crystal  symmetry  system  theory  result
WPt5Cu4  No. 123  (110) slab, slab thickness = 5.9 Å  r2SCAN  average nearest-neighbor distance ⟨dNN⟩ 2.611 Å; vertical distance between the film's topmost and bottommost nuclei 4.043 Å; separation of the closest pair of atoms 2.579 Å
CmAs  -  thin (001)-oriented layer, t ≈ 12 Å, Sn replacing the outermost Cm atoms  PBEsol  average nearest-neighbor distance ⟨dNN⟩ 2.841 Å; vertical height h between the lowest and highest atoms 9.009 Å; distance from a substituted site to the nearest host atom in the film 2.763 Å
Y3Ag3Si2Ge  P-62m  (10-10) surface, 12.1 Å film  r2SCAN  average nearest-neighbor distance ⟨dNN⟩ 2.746 Å; vertical distance between the film's topmost and bottommost nuclei 11.02 Å; separation of the closest pair of atoms 2.646 Å
Pt2B  -  thin (010)-oriented layer, ~8 Å thick, outermost Pt replaced by Pd  PBEsol  average nearest-neighbor distance ⟨dNN⟩ 2.113 Å; vertical height h between the lowest and highest atoms 7.032 Å; distance from a substituted site to the nearest host atom in the film 2.115 Å
CaSb  No. 194  (10-10) slab, slab thickness = 12.3 Å  r2SCAN  average nearest-neighbor distance ⟨dNN⟩ 3.062 Å; vertical distance between the film's topmost and bottommost nuclei 10.09 Å; separation of the closest pair of atoms 2.876 Å
ZrAuGa  No. 62  (110) slab, slab thickness = 5.2 Å  r2SCAN  average nearest-neighbor distance ⟨dNN⟩ 2.613 Å; vertical distance between the film's topmost and bottommost nuclei 4.011 Å; separation of the closest pair of atoms 2.502 Å
Sc5SbTe4  No. 87  (001) slab, slab thickness = 8.7 Å  r2SCAN  average nearest-neighbor distance ⟨dNN⟩ 2.840 Å; vertical distance between the film's topmost and bottommost nuclei 6.268 Å; separation of the closest pair of atoms 2.722 Å
Y4CTe2  No. 12  (001) slab, slab thickness = 7.3 Å  r2SCAN  average nearest-neighbor distance ⟨dNN⟩ 2.619 Å; vertical distance between the film's topmost and bottommost nuclei 4.760 Å; separation of the closest pair of atoms 2.337 Å
ScV2  No. 139  (110) slab, slab thickness = 9.0 Å  r2SCAN  average nearest-neighbor distance ⟨dNN⟩ 2.507 Å; vertical distance between the film's topmost and bottommost nuclei 7.188 Å; separation of the closest pair of atoms 2.316 Å
NbCrTe5  No. 11  (010) slab, slab thickness = 5.7 Å  PBEsol  average nearest-neighbor distance ⟨dNN⟩ 2.667 Å; vertical distance between the film's topmost and bottommost nuclei 4.955 Å; separation of the closest pair of atoms 2.549 Å
La2RuZn4  P4/nmm  (100) surface, 3.5 Å film  r2SCAN  average nearest-neighbor distance ⟨dNN⟩ 2.601 Å; vertical distance between the film's topmost and bottommost nuclei 2.507 Å; separation of the closest pair of atoms 2.465 Å
Rb2SrSnTe4  No. 121  (001) slab, slab thickness = 15.9 Å  HSE06  average nearest-neighbor distance ⟨dNN⟩ 3.037 Å; vertical distance between the film's topmost and bottommost nuclei 15.33 Å; separation of the closest pair of atoms 2.749 Å
La2SbTe3  No. 129  (100) slab, slab thickness = 8.8 Å  r2SCAN  average nearest-neighbor distance ⟨dNN⟩ 3.120 Å; vertical distance between the film's topmost and bottommost nuclei 7.275 Å; separation of the closest pair of atoms 2.957 Å
AuInBi  No. 186  (10-10) slab, slab thickness = 7.8 Å  r2SCAN  average nearest-neighbor distance ⟨dNN⟩ 2.792 Å; vertical distance between the film's topmost and bottommost nuclei 5.771 Å; separation of the closest pair of atoms 2.717 Å
Ca3MgAg2  No. 123  (101) slab, slab thickness = 10.4 Å  r2SCAN  average nearest-neighbor distance ⟨dNN⟩ 3.151 Å; vertical distance between the film's topmost and bottommost nuclei 9.139 Å; separation of the closest pair of atoms 2.985 Å
Hg3Zn2Te5  No. 119  (100) slab, slab thickness = 8.9 Å  HSE06  average nearest-neighbor distance ⟨dNN⟩ 2.689 Å; vertical distance between the film's topmost and bottommost nuclei 7.337 Å; separation of the closest pair of atoms 2.607 Å
In3Al2P3As2  No. 44  (100) slab, slab thickness = 8.2 Å  HSE06  average nearest-neighbor distance ⟨dNN⟩ 2.452 Å; vertical distance between the film's topmost and bottommost nuclei 7.306 Å; separation of the closest pair of atoms 2.327 Å
SrMn2C2  No. 139  (100) slab, slab thickness = 7.1 Å  r2SCAN  average nearest-neighbor distance ⟨dNN⟩ 2.102 Å; vertical distance between the film's topmost and bottommost nuclei 5.287 Å; separation of the closest pair of atoms 1.874 Å
Na2ZrCl6 (sodium zirconium chloride)  No. 148  2D form, 3L  r²SCAN+D3(BJ)  average nearest-neighbor distance ⟨dNN⟩ 2.545 Å; vertical height h between the lowest and highest atoms 14.28 Å; average interlayer spacing 5.723 Å
Cs3RbK2Sb2  No. 156  (11-20) slab, slab thickness = 9.2 Å  PBEsol  average nearest-neighbor distance ⟨dNN⟩ 3.619 Å; vertical distance between the film's topmost and bottommost nuclei 7.132 Å; separation of the closest pair of atoms 3.394 Å
UPtGe  No. 44  (100) slab, slab thickness = 4.3 Å  PBEsol  average nearest-neighbor distance ⟨dNN⟩ 2.676 Å; vertical distance between the film's topmost and bottommost nuclei 2.833 Å; separation of the closest pair of atoms 2.619 Å
PtNi2  Cmcm  (001) surface, 9.2 Å film  r2SCAN  average nearest-neighbor distance ⟨dNN⟩ 2.497 Å; vertical distance between the film's topmost and bottommost nuclei 7.412 Å; separation of the closest pair of atoms 2.439 Å
Sc2SnN  R-3m  (11-20) surface, 9.8 Å film  r2SCAN  average nearest-neighbor distance ⟨dNN⟩ 2.358 Å; vertical distance between the film's topmost and bottommost nuclei 8.363 Å; separation of the closest pair of atoms 2.072 Å
Zr2Cu  No. 139  (110) slab, slab thickness = 9.0 Å  r2SCAN  average nearest-neighbor distance ⟨dNN⟩ 2.746 Å; vertical distance between the film's topmost and bottommost nuclei 6.675 Å; separation of the closest pair of atoms 2.732 Å